Calculated properties

optB88-vdW predicts that PtPdSi2 [P21/m] (+1.2% biaxial strain in the (010) plane) has a density of states within about 0.2 eV of the Fermi energy of 0.265 states/eV per atom, an E(ε) − E(0) of 2.644 meV/atom and an average of the two in-plane principal stresses (tension taken as positive) of 2.206 GPa. LDA gives Na2NiO2 [Immm] a calculated band-gap energy of 0.50 eV. r²SCAN gives Ba2CoAgN [P4/mmm] an average volume per atom of 23.7 Å^3/atom. r²SCAN gives moganite (silica) [C2/c, No. 15] (-1.5% uniaxial strain along [100]) (remark: doubtful) a hole effective mass m_h* harmonically averaged over directions of 3.132 m_0. PET-OMAD-S (machine-learned potential) predicts that trigonal RbTlAg₂Te₂ [P3̄m1, No. 164] (P-3m1 order with 62% unlike pairs) has a relative energy taking the P3̄m1 atomic ordering with 25% unlike-species pairs as zero of 11.67 meV/atom. HSE predicts that tetragonal Ag₆InSb [I4/mmm, No. 139] has a calculated band-gap energy of 0.00 eV. r²SCAN gives tetragonal CoPd₃ [P4/nmm, No. 129] (on the lattice of CoNi3) (remark: doubtful) a C44 of 261.6 GPa, a Voigt-Reuss-Hill Poisson ratio ν_VRH of 0.375, a polycrystalline longitudinal sound velocity of 7.874 km/s, a transverse wave speed c_T in a polycrystalline solid of 3.521 km/s and a θ_D from elastic constants of 539.0 K. rVV10 predicts that triclinic C₂₀H₂₀S₂ [P1̄, No. 2] (at 0.5 GPa) (remark: doubtful: it relaxed to a cell whose proportions differ from the given one's by over 8%) has a CBM effective mass of 2.02 m_0. vdW-DF-cx gives NiSi [Pmmn] (+1.2% shear strain between [100] and [001]) a density of states within about 0.2 eV of the Fermi energy of 0.276 states/eV per atom and an average band velocity magnitude at E_F of 5.862 10⁵ m/s. r2SCAN+D3(BJ) gives trigonal HfTi₂SnS₈ [P3m1, No. 156] an average volume per atom of 21.2 Å^3/atom. AM05 predicts that orthorhombic MgRhCuZn [Pmmm, No. 47] has a density of states within about 0.2 eV of the Fermi energy of 0.278 states/eV per atom and an average band velocity magnitude at E_F of 6.526 10⁵ m/s. r²SCAN predicts that trigonal Fe₂Ni₃Ge [P3̄m1, No. 164] (at 1.5 GPa) has a magnetization M of 1.12 μ_B/atom. r²SCAN predicts that Ta2Nb2CN3 [Cm] (-3% uniaxial strain along [100], other dimensions held) has a density of states within about 0.2 eV of the Fermi energy of 0.298 states/eV per atom and a uniaxial stress σ (positive in tension) of -20.91 GPa. r²SCAN gives In3Ga3NP4As [P1] (+1.5% biaxial strain in the (010) plane) an E(ε) − E(0) of 4.665 meV/atom and an average of the two in-plane principal stresses (tension taken as positive) of 2.297 GPa. GLLB-SC predicts that tetragonal BaSrZn₂Cl₈ [I4̄, No. 82] has a hole effective mass m_h* harmonically averaged over directions of 1.698 m_0. BEEF-vdW gives Hf3TiS2Se6 [C2/m] (remark: doubtful: it includes the strain energy of another functional's geometry) a heat of formation of -1.33 eV/atom.